{"compound": "hydroxylated α-cristobalite SiO2(101) with 4.9 single silanols per nm²", "system": "reaction O-SiMe3* + [AlMe2(OiPr)]2 → O-Al2Me3(OiPr)2* + SiMe4 (inhibitor's displacement; following O-H* + SiMe3(NMe2) → O-SiMe3* + HNMe2; the grafted Si is bonded to one O of the surface), 1.63 nm² cell", "method": "HSE06-D3(BJ)//r2SCAN+rVV10", "remark": "not checked against measurements", "pre-reaction adsorption energy, negative when bound [eV]": -1.02, "ΔE_rxn from the separated reactants to the separated products [eV]": -0.97, "reaction energy from separated reactants to separated products, best site found [eV]": -1.10, "energy of reaction from isolated reactants to adsorbed products, before any product desorbs [eV]": -1.36, "energy needed to release the adsorbed product into the gas phase [eV]": 0.39}
{"compound": "InGaZnO4 (amorphous, low density, 5.53 g/cm³)", "system": "Zn atom (neighbours O at 1.82, 1.84 and 2.01 Å; nearest metal Zn at 2.90 Å; 2.44 Å from the defect) at an O vacancy (charge +2; the missing O was bonded to 2 Ga and 2 Zn; nearest metals Zn at 2.1 Å, Ga at 2.3 Å, Ga at 2.4 Å, Zn at 2.4 Å and Ga at 2.9 Å)", "method": "r²SCAN", "remark": "such values missed their lab check; a learned potential made the glass; the sign means little, as η is near 1", "C_Q (e²qQ/h) of ⁶⁷Zn [MHz]": 49.7, "electric field gradient asymmetry parameter": 0.88}
{"compound": "diamond cubic Si", "space_group": "Fd-3m", "system": "interstitial Zr, charge 0, spin 1, about C3v symmetry, nucleus: Si with 4 Si at 2.34 to 2.47 Å and 1 Zr at 2.78 Å, 2.78 Å from the atom with the most spin, mean of 3 alike", "method": "DD-PBE0 on HSE06 geometries", "remark": "the ground state is unsure; not fully relaxed", "N↑ − N↓ in the atom's Voronoi cell [electrons]": 0.116}
{"compound": "gaseous Se(NMe2)(OH)⁺", "system": "doublet, cation of: (dimethylamido)(hydroxo)selenium", "method": "ωB97X-D3(BJ)", "Se Hirshfeld charge [e]": 0.54, "Hirshfeld charge of the dimethylamido group [e]": 0.42, "sum of Hirshfeld atomic charges over the OH ligand [e]": 0.04, "Se Hirshfeld spin population": 0.41, "NMe2 Hirshfeld spin population": 0.56, "Hirshfeld N_α − N_β for the hydroxo ligand": 0.04}
{"compound": "Na2Si2O5 (amorphous)", "system": "reaction Na-O + H2O → Na-OH + H-O of one molecule with one Na-O bond, at one 2.33 Å bond picked as typical, with the attacked Na bonded to 5 O, and the leaving O to 1 Si and 3 Na at angles of 94°, 101° and 113° to the bond, with the molecule beside it, before it reacts", "method": "r2SCAN+rVV10", "remark": "a learned potential made the glass; other bonds change too", "net charge on the attacked Na by Bader partitioning [e]": 0.87, "leaving O Bader charge [e]": -1.61, "QTAIM charge of the molecule's O atom [e]": -1.34, "Bader effective charge of the H atom that undergoes transfer [e]": 0.62}
{"compound": "amorphous Si3N4 with 4.3 NH2 and 4.3 NH per nm², carrying the product of N-H* + RuCp2 → N-Ru(C5H5)* + CpH", "system": "H2 adsorbed, 1.16 nm² cell", "method": "HSE06-D3(BJ)//r2SCAN+rVV10", "remark": "not checked against measurements; one patch of a glass that a learned potential made; the reference surface relaxed to a lower form; the slab has a lower form", "adsorption energy for molecular (undissociated) adsorption, negative if favourable [eV]": -0.11}
{"compound": "the aqueous cleavage of the Ta-O bond of TaO(OH)2-OTaO(OH)2 (a cluster model of Ta2O5) by H2SO4", "system": "3 further explicit waters, etchant at 1 mol/L, its parts already together, a path on which the metal first binds the new group", "method": "r2SCAN-D4/SMD//B3LYP-D4", "remark": "this method missed its lab check; includes the metal's uptake of water; the metal may hold too few waters; forms with a further bridge, which can be much lower, were left out", "Gibbs free energy of the fourth transition state (Ta-O bond cleavage) relative to the separated reactants at 25 °C [kJ mol⁻¹]": -76.2, "G_rel of the product complex (25 °C, reference: infinitely separated reactants) [kJ mol⁻¹]": -76.6}
{"compound": "tetragonal (P42/nmc) phase of HfO2 doped with Ca on 3.12% of cation sites, with 1.56% of the O sites vacant for charge compensation", "system": "clamped to the polar phase's (111) plane at +1% biaxial strain, in its own lowest orientation, one quasi-random Hf31CaO63 cell", "method": "r²SCAN", "remark": "not checked against measurements; the tetragonal cell is distorted, and is tetragonal only on average", "direction-averaged optical permittivity": 4.64}
{"compound": "the reaction CNH2* → CNH* + H* on Mo/N-terminated β-Mo2N(001)", "method": "optB88-vdW//rev-vdW-DF2", "remark": "the same calculation in rev-vdW-DF2 missed its lab check", "energy barrier for the surface reaction from the adsorbed initial state [eV]": 1.33}
{"compound": "α-AlF3(01-12) at its fivefold site", "system": "reaction Al* + F* + CH3SH(g) → Al(SCH3)* + HF(g) at a top Al atom (originally bonded to 5 F), 1.92 nm² cell", "method": "rev-vdW-DF2//r2SCAN+rVV10", "remark": "not checked against measurements", "reaction energy ΔE for taking up the ligand [eV]": 0.67}
{"compound": "SnCl3⁻ + NH2⁺ ion-pair channel of gas-phase SnCl3(NH2) under electron impact", "method": "PBE0-D3(BJ)//ωB97X-D3(BJ)", "remark": "not checked against measurements", "0 K thermochemical limit for the reaction [eV]": 9.99}
{"compound": "4H-carborundum", "system": "Co_Si, 4H polytype, charge -1, spin 2, on the hexagonal site of Si, about Cs symmetry, nucleus: Si with 4 C at 1.85 to 1.90 Å, 3.07 Å from the atom with the most spin, mean of 3 alike", "method": "DD-PBE0 on HSE06 geometries", "remark": "the ground state is unsure; the isotropic part lacks core polarization", "²⁹Si Fermi contact term [MHz]": -5.42, "²⁹Si anisotropic hyperfine parameter b (with A∥ = a + 2b) [MHz]": -0.77}
{"compound": "cobalt disilicide", "space_group": "Fm-3m", "system": "self-supporting film (orientation (111), thickness 1.84 nm), 18 atomic layers, both faces Si-terminated and cut 0.77 Å above the next Co layer, with 8.2 N atoms/nm² adsorbed in an ordered layer on the top face", "method": "r²SCAN", "remark": "the adsorbed layer is unstable against desorbing as molecules", "density of states at the Fermi energy per conductor atom [states/(eV atom)]": 0.365}
{"compound": "pristine Mo(110)", "system": "surface Mo atom (bonded to 10 Mo, and to O and S of the adsorbate; 0.1 Å above the adsorbate-free surface's top heavy atom) beside reacted MeSO3H (split into CH3OS (on Mo), O (on Mo) and OH (on Mo)), coverage 0.89 per nm²", "method": "r2SCAN ΔSCF on r2SCAN+rVV10 geometries", "remark": "its lab check passed, but had no case like this; other products may be lower", "molybdenum 3d5/2 electron binding energy below the Fermi level after calibration against a single experimental peak [eV]": 227.94, "Mo 3d5/2 binding energy shift relative to the substrate peak [eV]": 0.04, "initial-state component of the Mo 3d5/2 binding energy shift with respect to the substrate line [eV]": 0.15, "final-state (screening) contribution to the Mo 3d5/2 binding energy shift from the substrate line [eV]": -0.11}
{"compound": "clean TiN(100)", "system": "(cyclopentadienyl)trimethoxohafnium adsorbed, 1.16 nm² cell", "method": "r2SCAN+rVV10", "remark": "crowded by its periodic images", "change in the cell's dipole moment on adsorption (positive if its positive end points outward) [e Å]": 0.11, "adsorption-induced change in work function, ΔW [eV]": -0.19, "ZPE correction to E_ads [eV]": 0.07, "harmonic adsorption entropy at 250 °C and 1 bar [J/(mol K)]": -287}
{"compound": "gas-phase dissociation Ta(NtBu)Cl⁻ → TaCl⁻ + NtBu", "method": "ωB97M-V//ωB97X-D3(BJ)", "remark": "not checked against measurements; includes a large, rough spin-orbit shift", "0 K dissociation energy [eV]": 6.40}
{"compound": "the reaction CHNH2* → NH2* + CH* on Ni(111)", "method": "r2SCAN+rVV10//rev-vdW-DF2", "remark": "not checked against measurements", "Δ_rE for separately adsorbed species [eV]": -0.50}
{"compound": "ruthenium at the coincidence-lattice interface of copper (111) with the oxygen-terminated (0001) face of α-quartz SiO2", "system": "one solute atom per 0.66 nm², matched at 4:1 surface cells, rotated by 0°, SiO2 strained by 2.8% and 2.8%", "method": "GGA-PBEsol", "remark": "not checked against measurements; an idealized interface, with no sites tried inside the SiO2", "ΔE_seg for the most stable segregation site, bulk Cu substitutional reference (negative = attractive) [eV]": -0.09}
{"compound": "amorphous oxide of In and Zn in the atomic ratio 5:1", "system": "O atom (bonded to 3 In at 2.07 to 2.16 Å), defect-free, quenched sample 2", "method": "LAK on r2SCAN geometries", "remark": "such values missed their lab check; a learned potential made the glass", "¹⁷O NMR quadrupolar coupling parameter C_Q [MHz]": 5.58}
{"compound": "silicon-rich amorphous SiN:H containing 13 at.% hydrogen (modeled as Si52N56H16)", "system": "reaction Si-H + H2O → Si-OH + H2 of one molecule with one Si-H bond, at one 1.49 Å bond picked for a low transition state and for a low product, with the attacked Si bonded to 2 H and 2 N, and the leaving H to 1 Si, at the transition state", "method": "r2SCAN+rVV10", "remark": "the glass is a bond-switching model", "net charge on the attacked Si by Bader partitioning [e]": 2.99, "leaving H Bader charge [e]": -0.56, "QTAIM charge of the molecule's O atom [e]": -1.46, "Bader effective charge of the H atom that undergoes transfer [e]": 0.56}
{"compound": "gas-phase reaction Si(CH3)3(OCH3) + Si(OCH3)(OSiH3)3 → Si(CH3)3(OSi(OSiH3)3) + CH3OCH3", "system": "second reactant: a molecular model of a methoxy group; surface modeled: silica", "method": "PBE0-D3(BJ)//ωB97X-D3(BJ)", "remark": "not checked against measurements", "Δ‡H at 298 K (singlet PES, referenced to separated reactants) [kJ mol⁻¹]": 300.6}
{"compound": "CH2CH on the Al/Co-terminated (110) surface of CoAl", "method": "RPBE//rev-vdW-DF2", "remark": "the same calculation in rev-vdW-DF2 missed its lab check", "energy of formation from CH4(g) and H2(g) [eV]": 2.25}
{"compound": "NH over Ir(111) partly covered by a (2×2) O adlayer of one-quarter monolayer in fcc threefold hollows", "system": "coverage 0.98 per nm², intact", "method": "r2SCAN+rVV10", "remark": "not checked against measurements", "electronic adsorption energy ΔE_ads, exothermic negative [eV]": -4.28}
{"compound": "wurtzite GaN", "space_group": "P63mc", "system": "Ni on Ga's site, neutral, 3 unpaired electrons, 1e20 defects/cm³", "method": "HSE06 (partly with r2SCAN force constants) + T-matrix and Boltzmann transport", "remark": "the same calculation in r2SCAN missed its lab check; leaves out scattering by the defect's spin or reorientation", "mean phonon-defect scattering rate τ⁻¹ at 1 THz from the mass perturbation V_M alone [ns⁻¹]": 0.0011, "mean phonon-defect scattering rate τ⁻¹ at 1.5 THz from the mass perturbation V_M alone [ns⁻¹]": 0.0056, "mean phonon-defect scattering rate τ⁻¹ at 2 THz from the mass perturbation V_M alone [ns⁻¹]": 0.018, "mean phonon-defect scattering rate τ⁻¹ at 3 THz from the mass perturbation V_M alone [ns⁻¹]": 0.11, "mean phonon-defect scattering rate τ⁻¹ at 4 THz from the mass perturbation V_M alone [ns⁻¹]": 0.52, "mean phonon-defect scattering rate τ⁻¹ at 6 THz from the mass perturbation V_M alone [ns⁻¹]": 3.9}
{"compound": "glassy SiO_x at x = 1.75 (Si40O70 structural model)", "system": "reaction Si-O + HF → Si-F + H-O of one molecule with one Si-O bond, at one 1.65 Å bond picked for a low transition state, with the attacked Si bonded to 3 O and 1 Si, and the leaving O to 2 Si at an angle of 135° to the bond", "method": "rev-vdW-DF2 on r2SCAN+rVV10 geometries", "remark": "the same calculation in r2SCAN+rVV10 missed its lab check on reaction energies; the glass is a bond-switching model", "reaction energy relative to the gas-phase molecule and the pristine glass (negative = exothermic) [eV]": -0.73}
{"compound": "post-reaction complex of the ligand exchange PtF6 + AlH(CH3)2 → PtHF5 + Al(CH3)2F in the gas phase", "system": "triplet", "method": "ωB97X-D3(BJ)", "entropy with respect to the infinitely separated reactants (298 K, 1 bar) [J/(mol K)]": -123.5, "r(F-Al) for the shorter additional inter-reactant bond [angstrom]": 1.84, "Mayer BO (F-Al, shorter additional reactant–reactant bond)": 0.59, "length of the longer additional bond between the reactants (F-Al) [angstrom]": 1.88, "MBO(F–Al) for the longer additional inter-reactant bond": 0.54, "Hirshfeld group charge Q of the atoms originating from the first reactant [e]": -0.51}
{"compound": "amorphous Si2N2O with 1.7 NH2, 3.4 OH and 3.4 NH per nm²", "system": "etch step (*NH)2(*O)Si(OH) + HCl(g) → (*NH)(*O)SiCl(OH) + *NH2 (HCl breaking the Si-N back bond), at the Si that starts bonded to O at 1.62, O at 1.66, N at 1.70 and N at 1.73 Å, whose 1.73 Å bond breaks, 1.18 nm² cell", "method": "HSE06-D3(BJ)//r2SCAN+rVV10", "remark": "one patch of a glass that a learned potential made; one site of one small amorphous model; the surface is metastable, as it has a lower form", "calculated E_g of the thin slab before reaction, surface states included [eV]": 5.19, "highest occupied level of the slab relative to the vacuum level before reaction [eV]": -6.25, "slab LUMO energy vs. vacuum before the reaction step [eV]": -1.06}
{"compound": "a 5-layer stack of BN in Ab Bc Cb Ba Ab stacking", "system": "sites lettered from the bottom, anions in capitals", "method": "LDA", "remark": "not checked against measurements", "Δz between the facing atomic planes of layers 1 and 2 (bottom layer = 1) [angstrom]": 3.229, "Δz between the facing atomic planes of layers 2 and 3 (bottom layer = 1) [angstrom]": 3.254, "Δz between the facing atomic planes of layers 3 and 4 (bottom layer = 1) [angstrom]": 3.229, "Δz between the facing atomic planes of layers 4 and 5 (bottom layer = 1) [angstrom]": 3.254}
{"compound": "hydrogenated amorphous silicon nitride (a-SiN:H, 20 at.% H, Si44N62H26 supercell)", "system": "reaction Si-N + H2 → Si-H + H-N of one molecule with one Si-N bond, at one 1.88 Å bond picked for a low transition state, with the attacked Si bonded to 4 N, and the leaving N to 3 Si at angles of 119° and 129° to the bond, at the transition state", "method": "r2SCAN+rVV10", "remark": "the glass is a bond-switching model", "net charge on the attacked Si by Bader partitioning [e]": 3.04, "leaving N Bader charge [e]": -2.19, "AIM charge on the attacking hydrogen atom from the reactant molecule [e]": -0.08, "Bader effective charge of the H atom that undergoes transfer [e]": -0.02}
{"compound": "OSG network (SiCOH) of composition Si27C18O45H54 with 1.5 silicon atoms per CH3 group", "system": "reaction Si-CH3 + H2O → Si-OH + CH4 of one molecule with one Si-CH3 bond, at one 1.84 Å bond picked as typical, with the attacked Si bonded to 3 O and 1 C, and the leaving C to 3 H and 1 Si at angles of 109°, 110° and 113° to the bond", "method": "r2SCAN on r2SCAN+rVV10 geometries", "remark": "not checked against measurements; the glass is a bond-switching model", "ΔE(free molecule + empty glass → pre-reaction complex) [eV]": -0.24}
{"compound": "wurtzite AlN", "space_group": "P63mc", "system": "S on N's site, charge +1, atom: N with 4 Al at 1.91 to 1.93 Å, 4.9 Å from the defect", "method": "HSE06 ΔSCF on r2SCAN geometries", "remark": "such values missed their lab check", "N 1s XPS chemical shift relative to the defect-free host [eV]": 0.60}
{"compound": "interstitial hydrogen close to the interface of o-Hf0.5Zr0.5O2(100) with amorphous SiO2", "system": "2.8 Å into the amorphous SiO2 from interface 2, bonded to 1 O at charge +1, bonded to 1 Si + 1 Zr at charge -1", "method": "HSE", "remark": "one site in one model; this method missed its lab check", "isotropic hyperfine coupling constant A_iso of the 1H nucleus with the most spin density, charge state 0 [MHz]": 1452.8}